(100) La3NS3 surface (Pnma), top layer LaS, then S | DFT-r2SCAN | outer atoms move out from slab middle (La) -0.14 Å | outer atoms move out from slab middle (S) 0.09 Å
(20-1) Sb2AsS2 surface (C2/m), top layer Sb, then SbAsS | r2SCAN+rVV10 | outer atoms move out from slab middle (Sb) -0.06 Å
Ni2Ge3O8 (C2/m), (100) surface, ending in Ni over 2 O | r2SCAN+U | outer atoms move out from slab middle (Ni) -0.42 Å
(001) CaV3O8 surface (C2/m), top layer half a layer of Ca, then O | r2SCAN+U | outer atoms move out from slab middle (Ca) -0.36 Å
(011) BaLaAgTe3 surface (Cmcm), top layer Ag, then Te | r2SCAN+rVV10 | outer atoms move out from slab middle (Ag) -0.39 Å
(11-20) 2H-InAs surface, top layer InAs, then InAs | r2SCAN+rVV10 | outer atoms move out from slab middle (In) -0.49 Å | outer atoms move out from slab middle (As) 0.24 Å
(100) AgNb2PS10 surface (C2/c), top layer S, then 2 S | r2SCAN+rVV10 | outer atoms move out from slab middle (S) 0.02 Å
(101) YTa6C3S6 surface (C2/m), top layer 3 S, then YTa6C3 | DFT-r2SCAN | outer atoms move out from slab middle (S) 0.08 Å
(010) Bi3GaS6 surface (Cmc2_1), top layer 2 S, then S | r2SCAN+rVV10 | outer atoms move out from slab middle (S) 0.06 Å
Ca2B2O5 (P212121), (100) surface, ending in CaO (out of Ca2BO4) over CaBO3 (out of Ca2BO4) and B | DFT-r2SCAN | outer atoms move out from slab middle (Ca) -0.22 Å | outer atoms move out from slab middle (O) -0.30 Å
(101) ScAsS surface (Pnma), top layer Sc, then S | DFT-r2SCAN | outer atoms move out from slab middle (Sc) -0.48 Å
(111) L21 Co2NbGa surface, top layer half a layer of Ga, then Co | DFT-r2SCAN | outer atoms move out from slab middle (Ga) -0.16 Å
(11-20) Y4MgAg2Zn surface (R-3m), top layer Y4MgAg2Zn, then Y4MgAg2Zn | DFT-r2SCAN | outer atoms move out from slab middle (Mg) 0.26 Å | outer atoms move out from slab middle (Ag) -0.30 Å | outer atoms move out from slab middle (Zn) -0.25 Å
(10-11) Hf surface (P6/mmm), top layer Hf, then Hf and Hf | DFT-r2SCAN | outer atoms move out from slab middle (Hf) -0.01 Å
(100) Au3F8 surface (P2_1/c), top layer F, then F, F and Au | r2SCAN+rVV10 | outer atoms move out from slab middle (F) -0.03 Å
(010) Rb2NaMnO4 surface (P2_1/m), top layer O, then Rb2NaMnO2 | r2SCAN+U | outer atoms move out from slab middle (O) -0.30 Å